## Ba2FeNbO6 in P4/mmm, Ta substituting for Nb, 1 in 4
r2SCAN results
remark: not the ground state
substitution energy: -0.71 eV

## CoFe₂ in I4/mmm, (1 1 0) slab, 9.9 Å thin film
r2SCAN results
mean distance to the nearest neighbour: 2.413 Å
distance between the film's outermost nuclei: 7.997 Å
shortest distance between two atoms: 2.378 Å